1. In₈Se₅S₃ in Cm, two-dimensional structure, layer count 1: PBE+D3(BJ) E_f -0.47 eV atom⁻¹
2. Ga₄Al₂SbAs₅ in Cm: DFT (PBEsol) E_f -0.29 eV atom⁻¹
3. GeSe2 in P-3m1: rev-vdW-DF2 E_f -0.13 eV atom⁻¹ [lab value: GeSe2 (phase not stated): formation enthalpy -90 kJ/mol, or -0.311 eV/atom (298 K)]
4. ZrCuSiAs in P4/nmm: WC (remark: doubtful: it includes the strain energy of another functional's geometry) E_f -0.67 eV atom⁻¹
5. Mg2Zn2SiGeO8 in Cm: r2SCAN meta-GGA E_f -2.35 eV atom⁻¹
6. SnGeO₄ in I4₁/a: PBEsol+D3 (remark: doubtful: it includes the strain energy of another functional's geometry) E_f -1.60 eV atom⁻¹
7. Ni₂GeSi in Pmn2₁: WC (remark: doubtful: it includes the strain energy of another functional's geometry) E_f -0.46 eV atom⁻¹
8. Hf₂Te₃S₃ in Pm, two-dimensional structure, layer count 1: PBE+D3(BJ) E_f -0.83 eV atom⁻¹
9. TiWO5 in Pmn21: DFT (PBEsol) E_f -2.51 eV atom⁻¹
10. Ti₂TaNbCo₁₂ in I4/mmm: RPBE E_f -0.17 eV atom⁻¹
11. CaMnSi in P4/nmm: DFT (PBEsol) E_f -0.38 eV atom⁻¹
12. Cs₂HgS₂ in Pbam: DFT (PBEsol) E_f -0.90 eV atom⁻¹
13. Y4AsPSe3 in P-6m2: PET-MAD-S 1.6 (machine-learned potential) E_f -1.66 eV atom⁻¹
14. TiMo₅Co₄Si₆ in Amm2: SevenNet-l3i5 (machine-learned potential) E_f -0.53 eV atom⁻¹
15. RbNaHI in P4mm: PBE+D3(BJ) (remark: doubtful: it includes the strain energy of another functional's geometry) E_f -0.87 eV atom⁻¹
16. In3AlN4 in Cm: DFT-LDA E_f -0.69 eV atom⁻¹
17. HfZrTiN₃ in Imm2: revPBE (remark: doubtful: it includes the strain energy of another functional's geometry) E_f -1.73 eV atom⁻¹
18. Al₂AsSb in Cm: DFT (PBE) E_f -0.30 eV atom⁻¹
19. Ga₃Al₃P₂As₄ in P3m1: DFT (PBEsol) E_f -0.39 eV atom⁻¹
20. Ti₄CrMoN₆ in C2/m: DFT (PBEsol) E_f -1.43 eV atom⁻¹
21. Th₃Ge₂ in P4/mbm: PET-OMat-S (machine-learned potential) E_f -0.69 eV atom⁻¹
22. Sc3GaO6 in R3: DFT (PBE) (remark: doubtful: it includes the strain energy of another functional's geometry) E_f -3.06 eV atom⁻¹
23. BaYAs in I4/mmm: PET-OMat-S (machine-learned potential) E_f -0.66 eV atom⁻¹
24. LiBeAs in P4/nmm: DFT-LDA (remark: doubtful: it includes the strain energy of another functional's geometry) E_f -0.51 eV atom⁻¹
25. AlIn₂GaP₄ in P4̄2m: DFT (PBEsol) E_f -0.33 eV atom⁻¹
26. WGeSi in Cm: r2SCAN+rVV10 (remark: doubtful: it includes the strain energy of another functional's geometry) E_f -0.10 eV atom⁻¹
27. Cu2Ga2S3Se in C2: DFT (PBEsol) E_f -0.57 eV atom⁻¹
28. RuIr3O8 in Cmmm: DFT-LDA (remark: doubtful: it includes the strain energy of another functional's geometry) E_f -1.25 eV atom⁻¹
29. InTe (indium monotelluride) in P6₃/mmc: PBE+D3 (remark: doubtful: it includes the strain energy of another functional's geometry) E_f -0.33 eV atom⁻¹ [lab value: InTe (I4/mcm): formation enthalpy -17.2 kcal/mol (298 K)]
30. HfSnS₂Se₂ in Pm: PBE+D3(BJ) E_f -0.92 eV atom⁻¹
31. Si₃C₂Sn in P3m1: rev-vdW-DF2 (remark: doubtful: it includes the strain energy of another functional's geometry) E_f 0.57 eV atom⁻¹
32. Y₄P₂Se₂S in P4̄2m: PET-MAD-S 1.6 (machine-learned potential) E_f -1.52 eV atom⁻¹